Calculated properties

formula & space group & method & mean Bi–neighbor distance (4 nearest neighbors) [Å] & mean As–neighbor distance (4 nearest neighbors) [Å] \\
\hline
Al$_{3}$As$_{2}$BiGa$_{3}$Sb$_{3}$ & Cm & GGA-PBE & 2.765 & 2.530 \\